FrZnAs (P-6m2) by DFT-PBEsol -> VRH shear modulus G 20.76 GPa, Hill Young's modulus E_H 51.52 GPa, c11 82.81 GPa, c12 27.21 GPa, c13 9.11 GPa, c33 53.90 GPa
La4In2O (I4/mmm) by DFT-r2SCAN -> mean atomic volume 30.3 A^3/atom
Zr2TiGa2 (P4/mbm), (100) slab, 3.5 Å thick layer by r²SCAN+D3(BJ)-ATM -> surface energy γ 2.33 J m⁻²
ordered W0.25Mo0.75S0.5Se1.5 (Pm), neutral Se monovacancy (VSe) (site 2 of 6), 24-atom supercell, referenced to the pure elements by DFT-HSE06 (remark: doubtful: it includes the strain energy of another functional's geometry) -> defect formation enthalpy ΔH_f 3.00 eV
VRhSb (F-43m), neutral vanadium monovacancy (v_V), 24-site supercell by optPBE-vdW -> density of states within about 0.4 eV of the Fermi energy 0.766 states/eV per atom, degree of spin polarisation around E_F 55.20 %, total magnetic moment per cell 2.996 μB, highest spin moment of any atom 0.615 μB
CsBeCl3 (C2/m), (110) surface, 20.9 Å film by r²SCAN+D3(BJ) -> electron affinity 0.62 eV
ordered Ge0.6875Si0.3125 (Cm), neutral Si monovacancy (VSi) (site 3 of 5), 48-site supercell by DFT-r2SCAN -> mean radial shift ⟨Δr⟩ of the defect's first neighbours (negative if inward) -0.163 Å, largest host-atom relaxation distance 0.229 Å
Sc3RhAu2 (P4/mmm) by DFT-PBEsol -> density of states within about 0.4 eV of the Fermi energy 0.722 states/eV per atom
RbKGeF6 (P3m1) by DFT-PBEsol -> ΔH_f -2.78 eV/atom
AgCu4 (P4/nmm), (100) surface, 10.8 Å film by DFT-r2SCAN (remark: doubtful: this method may have relaxed the cell to another structure than the given one) -> surface energy γ 1.55 J m⁻²
CoZnSn, film, in (100) orientation,, ~10 Å thick, indexed on the ordered crystal's axes by PBEsol+DMFT -> maximum long-time d-shell magnetic moment in the paramagnetic phase 0.419 μB, largest equal-time local magnetic moment of any d shell 1.392 μB, effective mass enhancement 1.499
Cd3Hg2S4Se (I-4m2), (100) surface, 8.3 Å film by DFT-PBEsol -> calculated band gap E_g 0.97 eV